Hf6RuAl2 (P-62m), neutral antisite Ru on the Hf sublattice (13-fold site), 27-atom supercell by LAK -> DOS within ~0.4 eV of EF 0.789 states/eV per atom
Rb3RhCl2F4 (C2/m) by HSE06 (remark: doubtful: the cell and its end members may not have kept one structure) -> enthalpy of mixing ΔH_mix from the P-3m1 end members Rb3RhCl6 and Rb3RhF6 4.348 meV per atom
AgZn2GaO4 (I-42m), (100) surface, 4.8 Å film by HSE06 -> ionisation energy 7.40 eV
Ga4SeS3 (P-6m2), Si replacing Ga (site 3 of 4), site fraction 1/32 by HSE06+D3(BJ) (remark: doubtful: it includes the strain energy of another functional's geometry) -> energy of substitution 2.02 eV
TaPt9Cu2 (P4/mmm), Mo replacing Ta, site fraction 1/4 by r2SCAN+D3(BJ)-ATM -> energy of substitution 2.03 eV
CaSn2 (11-20) surface (R-3m), 11.1 Å thick layer by HSE06 -> DOS within ~0.2 eV of EF 0.524 states/eV per atom
Mg5Pd (P31m) by r2SCAN -> a 5.290 Å, c-axis length 4.811 Å
Ag3Cu7 (P4/mmm) by EAM (force field) (remark: doubtful: it relaxed to a cell whose proportions differ from the given one's by over 8%) -> stiffness matrix element C44 64.05 GPa, Poisson's ratio (Hill) 0.355, aggregate compressional wave velocity VP 4.519 km/s, S-wave velocity of the polycrystalline material 2.143 km/s, θD from the mean sound velocity 302.1 K
PbBi2Po4 (R-3m), atomically thin sheet, thickness of 2 layers by HSE06 -> electron affinity χ 4.41 eV
NaIrS2 (R-3m), neutral Na vacancy, 28-atom cell, from the pure elements by HSE06 (remark: doubtful: it includes the strain energy of another functional's geometry) -> formation energy E_f 2.42 eV
Zn6S5Se (Pm) by HISS -> theoretical width of the largest electronic gap close to EF 3.436 eV, theoretical energy separation between the highest filled and lowest empty states 3.436 eV
BaLa2Se3 (10-10) surface (P-3m1), 15.0 Å thick layer by r2SCAN -> average nearest-neighbour interatomic distance 3.001 Å, geometric slab thickness excluding atomic radii 13.69 Å, shortest interatomic distance d_min 2.820 Å
Nb3Pd (010) surface (Cmmm), 6.6 Å thick layer by r2SCAN -> DOS within ~0.2 eV of EF 0.949 states/eV per atom
SiGe (010) surface (P2_1/m), H-terminated 7.8 Å slab by HSE06 -> ionisation energy 4.91 eV
In5Ga2As2Sb5 (R3m) by r2SCAN -> a 4.462 Å, c-axis length 76.67 Å
B4TeSe3S4 (P1) by LDA -> formation energy -0.16 eV per atom
NiCuAl2 (Fm-3m), Au replacing Cu, site fraction 1/8 by r2SCAN -> energy of substitution 0.36 eV
YO2 (C2/m), (010) surface, 5.6 Å film by r2SCAN -> surface energy γ 1.53 J/m²
Pt7Cu5 (P4mm) by EAM (force field) -> G_VRH 58.28 GPa, Hill Young's modulus EH 159.5 GPa, stiffness matrix element C11 294.2 GPa, stiffness matrix element C12 148.9 GPa, stiffness matrix element C13 180.1 GPa, stiffness matrix element C33 220.2 GPa
Co2Pt3NiCuAu (P-1) by r2SCAN (remark: doubtful: it includes the strain energy of another functional's geometry) -> enthalpy of mixing ΔH_mix from the C2/m end members Co2Pt3NiCu2 and Co2Pt3NiAu2 0.521 meV per atom
Co3Pd (10-10) surface (P6_3/mmc), 8.9 Å thick layer by WC -> WF 4.84 eV
ZrNi3Ge2 (P63/mmc), neutral Zr vacancy, 36-atom cell, from the pure elements by r2SCAN -> formation energy E_f 3.50 eV
YSc3In2N6 (P3m1), neutral antisite Y on the In sublattice (site 1 of 2), 48-atom supercell by r2SCAN -> average nearest-neighbor outward relaxation at the defect site 0.038 Å, largest displacement of a host atom 0.061 Å
MnPd8 (100) surface (I4/mmm), 8.2 Å thick layer by r2SCAN -> net spin moment 0.78 μ_B/atom
TlSe-type InGaTe2, Ni replacing Ga, site fraction 1/8 by r2SCAN (remark: doubtful: the moment doesn't fit the electron count, so bands are partly filled on this k-mesh) -> total spin magnetic moment of the cell 1.903 Bohr magnetons, highest spin moment of any atom 1.107 Bohr magnetons
Ta2Ni2GeSi (Pmc2_1), Ga replacing Si, site fraction 1/4 by r2SCAN+SOC (remark: doubtful: it includes the strain energy of another functional's geometry) -> energy of substitution 1.06 eV
TiMoN (P4/nmm), (100) surface, 6.1 Å film by r2SCAN -> WF 3.45 eV
MgCe (Pm-3m) by HSE06 -> DOS within ~0.2 eV of EF 1.969 states/eV per atom
cobalt(II) selenide (CoSe) (R3m), Bi replacing Se, site fraction 1/15 by r2SCAN -> energy of substitution 1.65 eV
HfCu2 (I4/mmm), (110) surface, 6.9 Å film by PBEsol -> DOS within ~0.2 eV of EF 0.536 states/eV per atom
Ta8W (100) surface (I4/mmm), 9.8 Å thick layer by HSE06 (remark: doubtful: it includes the strain energy of another functional's geometry) -> surface energy γ 2.63 J/m²
Sr4HgPb2 (R-3m) by vdW-DF2 (remark: doubtful: it includes the strain energy of another functional's geometry) -> formation energy -0.58 eV per atom